DFT results

| Crystal | Space group | Case | Functional | Remark | log₁₀ K_pair at 100 °C (dilute-limit equilibrium ratio of pair concentration to the product of isolated-solute concentrations, all per host atom) | log₁₀ K_pair at 400 °C (dilute-limit equilibrium ratio of pair concentration to the product of isolated-solute concentrations, all per host atom) |
|---|---|---|---|---|---|---|
| NiSi | Pnma | As-F pair (As on Si's site and F off-centre on a vacant Si site), MnP type structure, 96-site supercell | r²SCAN | not checked against measurements; may include binding to the vacancy beside F; the interaction reaches far, so further shells and periodic images may matter; only an order of magnitude, with no vibrational entropy | 5.1 | 3.2 |
| ruthenium metal | No. 194 | Cu_Ru-O_i pair, 96-atom host supercell | PBEsol on rescaled r2SCAN geometries | not checked against measurements; the interaction reaches far, so further shells and periodic images may matter; only an order of magnitude, with no vibrational entropy | 7.3 | 4.0 |
| Mo | Im-3m | Ru-N pair (Ru on Mo's site and interstitial N), 108-site supercell | PBEsol on rescaled r2SCAN geometries | not checked against measurements; the interaction reaches far, so further shells and periodic images may matter; only an order of magnitude, with no vibrational entropy | 3.7 | 2.4 |